{"formula": "rhombohedral In3SnGe2Sb3", "sg": "R3, rhombohedral", "xc": "PBEsol+D3(BJ)", "electronic DOS in a window of about ±0.4 eV centered on the Fermi energy [states/eV per atom]": 0.363, "formation energy referenced to the P3m1 phases of InSnSb and InGeSb [meV/atom]": 6.760}
{"formula": "monoclinic Ba2Bi2O2TeS2", "sg": "C2/m, monoclinic", "xc": "LDA", "hole eff. mass (directional harmonic avg.) [mₑ]": 0.550}
{"formula": "Pb4Sn2SeSTe4", "sg": "C2", "xc": "AM05", "remark": "doubtful: the cell and its end members may not have kept one structure", "formation energy referenced to the Imm2 phases of Pb2SnSeTe2 and Pb2SnSTe2 [meV/atom]": 0.228}
{"formula": "hexagonal Sr2NiCuSb2", "sg": "P-6m2, hexagonal", "case": "-1.2% biaxial strain in the (0001) plane", "xc": "PBEsol+DMFT", "maximum long-time d-shell magnetic moment in the paramagnetic phase [μ_B]": 0.249, "maximum instantaneous local moment of a d shell [μ_B]": 0.929, "quasi-particle mass in units of the bare band mass": 1.598}
{"formula": "triclinic ordered In1.5Ga0.5SSe2", "sg": "P1, triclinic", "xc": "HSE06", "E_form [eV/atom]": -0.66}
{"formula": "TiN", "sg": "Pm-3m", "xc": "HSE06", "theoretical E_gap [eV]": 0.00, "experiment": "TiN (phase not stated): band gap 0 eV (metallic, no gap)"}
{"formula": "orthorhombic ScSbO4", "sg": "Cmmm, orthorhombic", "case": "on the lattice of ScBiO4", "xc": "r2SCAN", "remark": "without LO-TO splitting", "highest-frequency Γ mode without LO–TO splitting [cm⁻¹]": 682}
{"formula": "CdSnGeO5", "sg": "C2/c", "xc": "HISS", "min. optical phonon freq. at Γ (imag. as negative) [cm⁻¹]": -30.65}